First-principles data

* rhombohedral Zr3Si4C7 (R3m): HSE06 volume 13 Å³/atom
* VFeCoGa (F-43m), +1.6% biaxial strain in the (001) plane, other dimensions held: SevenNet-0 (machine-learned potential) energy relative to the unstrained cell 7.323 meV/atom, mean in-plane stress, positive in tension 5.909 GPa
* tetragonal RuRh3Al4 (P4/mmm): HSE06 density of states within about 0.2 eV of the Fermi level 0.141 states/eV per atom, shear modulus (Hill average) 129.7 GPa, Young's modulus (Hill average) 325.1 GPa, elastic constant C11 402.8 GPa, elastic constant C12 134.2 GPa, elastic constant C13 121.2 GPa
* hexagonal Sc4SnO2Se (P-6m2): r2SCAN+SOC volume 16 Å³/atom